DFT results

| Crystal | Symmetry | Case | Theory | Formation energy [eV] |
|---|---|---|---|---|
| W2TiMoTe8 | P1 | neutral Te vacancy (site 3 of 4), 24-atom cell, from the pure elements | rVV10 | 2.81 |